formula & symmetry & theory & work function [eV] \\
\hline
PdP (10$\bar{1}$1) & P6$_3$/mmc, #194 & r2SCAN meta-GGA & 5.2 \\